## NiAs-type AlP [P63/mmc], at 2 GPa
r2SCAN+rVV10 results
electronic DOS in a window of about ±0.2 eV centered on the Fermi energy: 0.118 states/eV per atom

## Pd2CuZn [C2/m]
LDA (VWN) results
electronic DOS in a window of about ±0.2 eV centered on the Fermi energy: 0.435 states/eV per atom
mean magnitude of the group velocity on the Fermi surface: 6.727 10⁵ m/s

## TaNbSi3C5 [P3m1], at 4.5 GPa
HISS+SOC results
remark: doubtful: the average over energy may be far from the value at the Fermi level itself, and can even change the other way
electronic DOS in a window of about ±0.2 eV centered on the Fermi energy: 0.235 states/eV per atom

## Ni<sub>2</sub>YGe [P6<sub>3</sub>/mmc]
DFT (LDA) results
electronic DOS in a window of about ±0.2 eV centered on the Fermi energy: 0.654 states/eV per atom

## Cu3Pt [Pmm2]
revTPSS results
electronic DOS in a window of about ±0.2 eV centered on the Fermi energy: 0.325 states/eV per atom
mean magnitude of the group velocity on the Fermi surface: 6.481 10⁵ m/s

## AgAuCuLa [R3m]
DFT-HSE06 results
electronic DOS in a window of about ±0.2 eV centered on the Fermi energy: 0.479 states/eV per atom
mean magnitude of the group velocity on the Fermi surface: 5.467 10⁵ m/s

## Ir<sub>3</sub>Sr<sub>2</sub>Ge [R-3m]
DFT-r2SCAN results
electronic DOS in a window of about ±0.2 eV centered on the Fermi energy: 0.594 states/eV per atom
Drude plasma energy ħω_p averaged over directions: 3.849 eV
intraband plasma energy for polarisation parallel to the basal plane: 3.769 eV
bare c-axis plasma frequency ω<sub>p</sub>,c: 4.005 eV
mean ρ<sub>0</sub> × λ over crystal directions: 16.21 10⁻¹⁶ Ω m²
ab-plane ρ × λ: 16.26 10⁻¹⁶ Ω m²

## ZnCuNiMg [F-43m]
WC results
electronic DOS in a window of about ±0.2 eV centered on the Fermi energy: 0.411 states/eV per atom
mean magnitude of the group velocity on the Fermi surface: 7.951 10⁵ m/s